First-principles data

## SiGe3O8 (P1)
PET-OMat-S (machine-learned potential) results
volume: 16.6 Å³ per atom

## Lu5In (P4/mmm)
vdW-DF2 results
volume: 29.1 Å³ per atom

## WMoSn (I4/mmm)
CHGNet 0.3.0 (machine-learned potential) results
remark: doubtful: it relaxed to a cell whose proportions differ from the given one's by over 8%
volume: 19.8 Å³ per atom

## TaCo2Al (Fm-3m), -1.5% biaxial strain in the (001) plane
DFT-HSE06 results
volume: 12.9 Å³ per atom

## Al7As2Sb5 (R3m), +2% uniaxial strain along [11-20]
DFT-HSE06 results
volume: 27.8 Å³ per atom

## Al2AsSbO8 (Cmmm)
DFT-PBEsol results
volume: 9.7 Å³ per atom

## GdCuOSe (P4/nmm)
DFT-HSE06 results
volume: 16.9 Å³ per atom

## NaAg4Br5 (I4/mmm), +0.8% biaxial strain in the (001) plane
vdW-DF-C09 results
volume: 23.4 Å³ per atom